Crystal; Space group; Functional; Remark; Result
Ru₂Ni₃AlSi₄; Cmmm; revTPSS; doubtful: it includes the strain energy of another functional's geometry; mixing energy relative to Ru₂Ni₃Al₅ and Ru₂Ni₃Si₅ in the Cmmm structure -51.02 meV atom⁻¹
CoPtNi2Si5; P3m1; DFT-PBEsol; -; V/N 13 Å³/atom